According to r²SCAN, AlTi36N40 (space group P4mm) has an area-averaged γ of the equilibrium crystal shape (ECS) of 0.28 J/m^2, a surface area fraction of the dominant form on the equilibrium crystal shape of 87 %, a flatness of the minimum-surface-energy crystal shape of 12.95, an elongation ratio of the Wulff shape of 1 and a Wadell sphericity of the Wulff polyhedron of 0.38.

At the r²SCAN level, BaIr2Zn3 (space group P6/mmm) shows a compression modulus of 108 GPa.

According to r²SCAN+rVV10, GaVI2Br (space group Cmcm) has a ρ_calc of 4.53 g/cm³, a decomposition energy ΔEd (compound minus competing phases) of 136 meV atom⁻¹ and an energy of cohesion of 3.11 eV atom⁻¹.

At the HSE06, as a correction to r²SCAN+rVV10 level, NaSrTeF(001) (space group P4/nmm) shows an IP (HSE06, most stable facet) of 4.14 eV and an EA (HSE06) of 0.90 eV.